Calculated properties

| Compound | Symmetry | System | Theory | Remark | Result |
|---|---|---|---|---|---|
| Ga-substituted polar orthorhombic ZrO2 with Ga on 6.25% of cation sites and 1.56% of the O sites vacant to compensate it | - | lattice-matched to the polar phase's (001) plane under +3% biaxial strain, own minimum-energy orientation, cation disorder from a single Zr30Ga2O63 SQS | PBEsol | not checked against measurements; the polar phase is strongly distorted | energy relative to the polar o-phase (Pca2_1) film -17.0 meV per formula unit |
| amorphous oxide of In and Zn in the atomic ratio 5:1 | - | O atom (bonded to 3 In; to 3 In and 1 Zn without the defect; 3.71 Å from the defect) at an O vacancy holding one H (charge +1; as H on metal; the missing O was bonded to 1 In and 2 Zn; nearest metals Zn at 1.8 Å, Zn at 1.9 Å, In at 2.0 Å, In at 3.2 Å and In at 3.7 Å) | r2SCAN | such values missed their lab check; a learned potential made the glass | ¹⁷O quadrupolar coupling constant C_Q 5.49 MHz; quadrupolar asymmetry 0.07 |
| amorphous SiO2 with 4.1 OH groups/nm² | - | C atom (in a molecule with no bond to the surface; bonded to H and 2 C; one of 5 alike) of intact adsorbed SiPh(OMe)3, θ = 0.69 nm⁻² | HSE06 ΔSCF on r2SCAN+rVV10 geometries | not checked against measurements; one small patch, and a learned potential made the glass; the surface is metastable, as it has a lower form | core-level C 1s binding-energy shift (relative to C bonded to H and 2 C in gaseous SiPh(OMe)3, a mean over 5 such atoms) -0.54 eV |
| reaction in water in which H2O2, acting with HCl, oxidizes the Si–Ge bond of SiH(GeH3)2-GeH3 (a molecular model of SiGe) | - | concerted oxidation pathway, 3 extra explicit waters, 1 mol L⁻¹ pre-associated etchant | ωB97M-V/C-PCM//B3LYP-D4 | this method missed its lab check; ωB97M-V's barriers for Ge and SiGe are far above those from measured etch rates | largest free energy barrier at 25 °C measured from the reactants or any preceding minimum 151.2 kJ/mol; base-10 logarithm of the per-bond Eyring rate in s⁻¹ at 25 °C and a pre-associated etchant concentration of 1 mol L⁻¹ -13.7 |
| Bi3SbTe6 | R-3m | interstitial Ru, an ordered alloy | r2SCAN+rVV10 with HSE06 band edges | a lower state may be missing; a charge may not be stable; this method missed its lab check on levels | no-phonon line energy for hole trapping by the defect in charge state +1 0.36 eV; relaxation energy for hole capture in charge state +1 0.06 eV; PL FWHM (300 K, hole capture, initial charge +1) 0.14 eV |
| reaction Si2H6* → 2 SiH3* on Ni-terminated δ-Ni2Si(100) (axes b < a < c) precovered with 13.4 Si per nm² | - | 1.05 nm² surface supercell | r2SCAN+rVV10//rev-vdW-DF2 | the same calculation in rev-vdW-DF2 missed its lab check on clean surfaces' barriers; the clean surface was searched harder than the layer; it binds differently on the clean surface | ΔEa,app (covered − clean), with gas-phase reference states 3.32 eV |
| gaseous PtBr2(CO) | - | name: dibromo(carbonyl)platinum | G0W0@ωB97X-D3(BJ)//ωB97X-D3(BJ) | not checked against measurements | EB of occupied level 7 (numbered from the HOMO, degenerate levels grouped) 12.5 eV; EB of occupied level 8 (numbered from the HOMO, degenerate levels grouped) 12.8 eV; EB of occupied level 9 (numbered from the HOMO, degenerate levels grouped) 13.8 eV; EB of occupied level 10 (numbered from the HOMO, degenerate levels grouped) 14.2 eV; EB of occupied level 11 (numbered from the HOMO, degenerate levels grouped) 17.8 eV; EB of occupied level 12 (numbered from the HOMO, degenerate levels grouped) 18.6 eV |
| C on Ga's site with added H near the interface of Si3N4 on the polar faces of GaN | - | 5.7 Å into the GaN from interface 1, the Ga face, (0001), of GaN against Si3N4 | HSE06 | one site in one model; the passivant doesn't stay bonded at the defect; not checked against measurements | E_pass (vs. H2 molecules, EF at GaN midgap, exothermic if negative) -0.94 eV |
| amorphous InGaZnO4 with 6.9 OH groups/nm² | - | F atom (in F4W; bonded to W; accepting an H bond from O; one of 3 alike) of the adsorbed product of the step O-H* + O-WF5* → (O)2WF4* + HF (earlier: WF6 binds at O-H and loses F as HF), θ = 0.86 nm⁻² | HSE06 ΔSCF on r2SCAN+rVV10 geometries | its lab check passed, but had no case like this; one small patch, and a learned potential made the glass; the surface is metastable, as it has a lower form; the product may have lower forms | BE(F 1s) relative to E_vac of the surface prior to adsorption (single-line experimental calibration) 690.00 eV |
| Y-substituted polar orthorhombic HfO2 with Y on 12.5% of cation sites and 3.12% of the O sites vacant to compensate it | - | (111) film with εxx = εyy = -2% in the film plane, one quasirandom Hf28Y4O62 supercell, monodomain, index 1 for the long axis, index 3 for the polarization direction relative to fluorite | PBEsol | not checked against measurements | piezoelectric modulus e33 -1.01 C/m2; piezoelectric modulus e31 -0.33 C/m2; piezoelectric modulus e32 -0.98 C/m2; piezoelectric modulus e15 0.16 C/m2; piezoelectric modulus e24 0.70 C/m2 |
| alpha-Ga2O3 | R-3c | Zn on Ga's site, charge +1, 2 unpaired electrons, no free-carrier scattering, 1e20 defects/cm³ | r2SCAN + T-matrix and Boltzmann transport | this method missed its lab check on dopants that give free carriers; the defect's scattering is probably a little low; leaves out scattering by the defect's spin or reorientation; the change in the bonds probably reaches beyond the atoms calculated; sensitive to a small gap between the defect's levels | 300 K lattice thermal conductivity k⊥c 15.0 W m⁻¹ K⁻¹; c-axis lattice thermal conductivity κL at 300 K 15.7 W m⁻¹ K⁻¹ |
| clean bixbyite In2O3(111) surface | - | surface O atom (bonded to 3 In, and to Hf of the adsorbate; 0.2 Å below the adsorbate-free surface's top heavy atom; one of 3 alike) beside reacted HfCl4 (split into Cl3Hf (on In and O) and Cl (on In)), θ = 0.56 nm⁻² | r2SCAN+rVV10 | other products may be lower | minimum bond distance r_min(O–In) 2.23 Å; largest bond length d(O–In) 2.48 Å; substrate–adsorbate bond distance d(O–Hf) 2.04 Å |
| rock salt Al0.75Sc0.25N with As on 4.17% of the anion sites | - | relaxed lattice parameters and positions (zero stress), one Al36Sc12N46As2 SQS, no configurational averaging | LDA | not checked against measurements | lattice parameter a 4.198 Å |
| CuCl(110) slab | - | reaction Cu* + Cl* + SMe2(g) → Cu vacancy + CuCl(SMe2)(g) at a top Cu atom (originally bonded to 3 Cl), surface unit cell of 1.60 nm² | RPBE//r2SCAN+rVV10 | not checked against measurements; the whole slab distorted, so it may not be the real surface | overall reaction energy per removed atom -0.06 eV |
| α-PbO2-type TiO2 co-doped with 1 Sc on Ti sites and 1 Cl on O sites in 16 formula units | - | lowest in energy of the arrangements tried, cell shape and volume relaxed | HSE06 on r2SCAN+rVV10 geometries | the same calculation in r2SCAN+rVV10 missed its lab check; the rutile cell can't hold a distortion that may lower it; these methods wrongly put other TiO2 phases below rutile; the α-PbO2-type cell's phonons weren't tested | ΔE vs. rutile 18.9 meV per formula unit |
| V_O plus 2 N replacing 2 neighboring O, near the a-Al2O3/a-InGaZnO4 heterointerface | - | at a depth of 2.0 Å in amorphous Al2O3 from interface 1 | HSE06 | one site in one model; includes a wider rearrangement of the stack; this method missed its lab check | E(+3/+1) − EV, with EV of amorphous InGaZnO4 1.69 eV |
| gas-phase oxidative addition Ru(chd)(CO)2 + HF → RuH(chd)F(CO)2 | - | chd: 1,3-cyclohexadiene | ωB97X-D3(BJ) | - | entropy of reaction at 298 K and 1 bar -127.2 J/(mol K); ZPE correction to ΔH_rxn 2.2 kJ/mol |
| pristine (001) facet of C54-type TiSi2 | - | C atom (bonded to 3 H and N) of intact adsorbed MeNH2, θ = 0.64 nm⁻² | r2SCAN+rVV10 | the thin slab distorts; the surface is metastable, as it has a lower form | C–H bond length 1.09 Å; C–N bond length 1.48 Å; z coordinate relative to the highest non-hydrogen atom of the slab without adsorbate 3.1 Å |
| the reaction Ni(EtCp)2* → Ni(EtCp)* + (EtCp)* on Ni/Si-terminated NiSi(111) precovered with 3.9 I per nm² | - | 1.54 nm² cell | harmonic transition-state theory on optB88-vdW//rev-vdW-DF2 | the same calculation in rev-vdW-DF2 missed its lab check on clean surfaces' barriers; the barrier may be too high, as the path starts above the reactants' lowest state; any barrier to entering the layer is left out; may be too fast, as any rise to the separated fragments isn't counted | log10(reaction probability per collision from the gas) at 300 °C, site blocking by the layer ignored -3.4 |
| ordered AlSb0.75As0.25 | No. 215 | I at the Sb position, ordered alloy | HSE06 | a further charge may be stable | highest thermodynamically stable charge state 2 e; q_min (lowest stable charge state) 0.00 e |
| amorphous oxide of Ga and Zn in the atomic ratio 2:1 | - | O atom (neighbours Ga at 1.87 Å (which has 4 O), Ga at 1.87 Å (4 O), Ga at 2.07 Å (3 O); 3.14 Å from the defect) at an O vacancy (charge 0; the missing O was bonded to 3 Ga; nearest metals Ga at 1.4 Å, Ga at 1.5 Å, Ga at 2.8 Å, Ga at 3.4 Å and Ga at 3.6 Å) | r2SCAN | such values missed their lab check; a learned potential made the glass; includes a lasting rearrangement of the glass | ¹⁷O quadrupolar coupling constant C_Q 6.00 MHz; quadrupolar asymmetry 0.41 |
| F-43m GaAs host with manganese incorporated at 3.12% of the gallium lattice positions (6.9×10²⁰ cm⁻³) | - | neutral dopants in a periodic supercell, lattice constants fixed at the undoped r2SCAN values, -43m site symmetry, without SOC | LAK on r2SCAN geometries | not checked against measurements; the Fermi level is uncertain | depth of the Fermi level below the VBM 0.113 eV; εc − εF 1.487 eV |
| otherwise H-covered Si(001)-2×1 | - | band of the antisymmetric Ge-H stretch of GeH2 bonded to two Ge (one mode per cell) at the reacting site after the step Ge2H6(g) → Ge2H5* + H* (at the two atoms of one dimer (bare Ge and bare Ge)), 2.4 nm² cell | PBEsol | the product may have lower forms | mean bond length ⟨r⟩ of the stretching bonds 1.540 Å |
| Ni single adatom on graphene, 3% biaxial stretch | - | - | r2SCAN+rVV10 | - | nearest-neighbour distance to C at the preferred adsorption site 2.09 Å; height above the topmost atom of the clean surface at the most stable adsorption site 1.45 Å; Bader charge in the most favourable adsorption site 0.51 e; abs(μ_spin) on the adatom (Hirshfeld, lowest site) 0.00 μ_B |
| a-In–Ga–Zn–O with cation ratio In:Ga:Zn = 3:2:1 | - | O atom (bonded to 1 In, 1 Ga and 1 Zn; 3.96 Å from the defect) at interstitial H (charge +1; as a hydroxyl; nearest metals Zn at 2.3 Å, Ga at 2.4 Å, In at 2.6 Å, Ga at 3.0 Å and In at 3.0 Å) | LAK on r2SCAN geometries | such values missed their lab check; a learned potential made the glass; the sign means little, as η is near 1 | ¹⁷O quadrupolar coupling constant C_Q -3.66 MHz |
| N_O-H complex near the a-Al2O3/a-InGa3Zn2O8 interface | - | at a depth of 6.3 Å in amorphous InGa3Zn2O8 from interface 1 | HSE06 | one site in one model | net spin magnetic moment in charge state +2 0.00 μ_B |
| elementary step SiH3N(CH3)2* → SiH2N(CH3)2* + H* on Mo3Si(110) (Si termination) with PF3 pre-adsorbed at 3.7 per nm² | - | 1.35 nm² surface supercell | harmonic transition-state theory on optB88-vdW//rev-vdW-DF2 | the same calculation in rev-vdW-DF2 missed its lab check on clean surfaces' barriers; the layer rearranges into a higher form than its reference, and a lower one may exist; may be too fast, as any rise to the separated fragments isn't counted | log10(kf/s⁻¹) at 200 °C 12.3; log10(kf/s⁻¹) at 300 °C 12.5; log10(kf/s⁻¹) at 400 °C 12.6; log10(reaction probability per collision from the gas) at 300 °C, site blocking by the layer ignored 0.0 |
| amorphous In-Ga oxide (In:Ga = 3:1) | - | random O atom, defect-free | LAK with a full core hole on r2SCAN geometries | such values missed their lab check; a learned potential made the glass | center of gravity of the O K-edge absorption from 528 to 548 eV (mean of the 11 sites coordinated to 4 In, 1 eV broadening, energy scale calibrated to the measured ZnO peak) 538.24 eV; centroid of the O K-edge X-ray absorption spectrum from 528 to 548 eV, broadened by 1 eV, aligned to the experimental peak of ZnO and averaged over the 8 O sites coordinated by 1 In and 2 Ga 538.60 eV |
| AlN(0001) surface with three F atoms per four surface Al atoms | - | surface Al atom (bonded to 3 N, and to O of the adsorbate; 1.8 Å below the adsorbate-free surface's top heavy atom; one of 2 alike) beside intact adsorbed MoO2Cl2, θ = 1.00 nm⁻² | r2SCAN on r2SCAN+rVV10 geometries | the slab has an unscreened polarization field; a bond of the surface opens | initial-state Bader charge of Al (no core hole) 2.42 e; q_Bader(Al) with the core hole (hole charge included) 2.74 e; difference between the highest and lowest initial-state Al 2p3/2 shifts of like atoms 0.14 eV |
| amorphous oxide of In and Ga in the atomic ratio 2:1 | - | O atom (bonded to 2 In and 2 Ga; 3.04 Å from the defect) at interstitial H (charge -1; as a hydroxyl; nearest metals Ga at 2.4 Å, In at 2.5 Å, In at 2.6 Å, In at 2.6 Å and In at 2.9 Å) | r2SCAN | not checked against measurements; a learned potential made the glass; it may ionize in a larger cell; metals trap two of the electrons, and in HSE06 such forms are almost never as stable as charge +1; without the cell's charged background, about 0.2 eV higher per unit of positive charge; with the core hole its sign may differ | initial-state O 1s core-level shift (CLS) from the mean O binding energy in the defect-free film 0.24 eV; initial-state contribution to the O 1s binding energy shift, referenced to the same atom with no defect present -0.01 eV |
| amorphous In-Ga-Zn oxide (In:Ga:Zn = 2:1:3) | - | O atom (bonded to 2 Ga and 1 Zn; 3.88 Å from the defect) at interstitial H (charge -1; as H on metal; nearest metals Ga at 1.6 Å, In at 2.1 Å, In at 2.9 Å, Zn at 3.4 Å and Ga at 3.7 Å) | HSE06 on r2SCAN geometries | such values missed their lab check; a learned potential made the glass; usually not the lowest form at this charge; includes a lasting rearrangement of the glass | ¹⁷O quadrupolar coupling constant C_Q 4.94 MHz |
| hydroxyl-terminated α-Al2O3(0001) (15.3 μ-OH/nm²) | - | gain peak (mostly the O-H stretch of hydrogen-bonded OH bonded to two Al and Hf; the lower in wavenumber of 2 such) in the infrared difference spectrum (after less before, reacting groups only, field normal to the surface, 20 cm-1 line width) of the step O-H* + HfBr4 → O-HfBr3* + HBr, 1.4 nm² supercell | r2SCAN+rVV10 | not checked against measurements; the product may have lower forms | height-matched single-line IR intensity gained per simulation cell 4.8 km/mol |